compound & case & theory & remark & activation energy in the easiest direction minus the bulk value [eV] & Qgb,min − Q_bulk + E_seg [eV] \\
\hline
Ru solute diffusion along the fcc-Rh Σ7 (321)/[-111] symmetric tilt GB & - & DFT-PBEsol & the same calculation in r2SCAN missed its lab check; may depend on the cell's width; not relaxed in its magnetic state & -2.25 & -2.28 \\
Ag transport along the coincidence interface of Cu(111) with Ti(0001) & near-coincidence match 4:3, rotated through 30°, Ti layer strained in plane by -0.6% and -0.6% & RPBE & the same calculation in r2SCAN missed its lab check; an idealized interface; may depend on the cell's width & -0.30 & -0.42 \\